Calculated properties

* reaction AlF2Br(g) + e⁻ → AlF2(g) + Br⁻(g): PBE0-D3(BJ)//ωB97X-D3(BJ) (remark: not checked against measurements) 0 K thermochemical limit for the reaction 0.91 eV
* gas-phase reaction e + SnF(NH2) → NH2⁺ + SnF + 2e: r2SCAN-D4//ωB97X-D3(BJ) (remark: not checked against measurements) 0 K thermochemical limit for the reaction 14.32 eV
* reaction SnF4(g) + e⁻ → SnF3(g) + F⁻(g): PBE0-D3(BJ)//ωB97X-D3(BJ) (remark: not checked against measurements) 0 K thermochemical limit for the reaction 1.15 eV
* gas-phase ion-pair formation e⁻ + MoCpCl(CO)3 → MoCl(CO)3⁻ + Cp⁺ + e⁻: PBE0-D3(BJ)//ωB97X-D3(BJ) (remark: not checked against measurements) 0 K thermochemical limit for the reaction 8.09 eV